DFT results

Formula & Case & Functional & Remark & Result \\
\hline
oxygen interstitial close to the amorphous HfO$_{2}$/amorphous InGa$_{3}$Zn$_{2}$O$_{8}$ interface & layer: amorphous HfO$_{2}$, distance from interface 2: 3.4 Å, bonded atoms: 2 Hf + 1 O (charge +2), 3 Hf (charge -2) & HISS & one site in one model; a metastable level in HSE06; includes a wider rearrangement of the stack; not converged with the cell's size; the same calculation in HSE06 missed its lab check & (+1/0) charge transition level above the VBM of amorphous InGa$_{3}$Zn$_{2}$O$_{8}$ 2.27 eV \\
indium interstitial close to the amorphous Al$_{2}$O$_{3}$/amorphous InGa$_{3}$Zn$_{2}$O$_{8}$ interface & 1.7 Å past interface 1 into the amorphous InGa$_{3}$Zn$_{2}$O$_{8}$, for q = +3 bound to 5 O, for q = +1 bound to 3 O + 1 Zn & HSE & one site in one model; one charge is only metastable; the glass itself may hold the carrier; includes a wider rearrangement of the stack; not converged with the cell's size; this method missed its lab check & (+3/+2) charge transition level above the VBM of amorphous InGa$_{3}$Zn$_{2}$O$_{8}$ 3.45 eV; thermodynamic transition level (+3/+2), energy below the conduction band minimum of amorphous InGa$_{3}$Zn$_{2}$O$_{8}$ -0.59 eV; (+3/+2) charge transition level above the VBM of amorphous Al$_{2}$O$_{3}$ 3.20 eV; thermodynamic transition level (+3/+2), energy below the conduction band minimum of amorphous Al$_{2}$O$_{3}$ 2.24 eV \\